Simulation summary

polonium(IV) oxide (No. 225), Cl replacing O (Cl$_\text{O}$), in the growth regime where the defect forms most readily / r²SCAN with HSE06 band edges / midgap formation energy 1.86 eV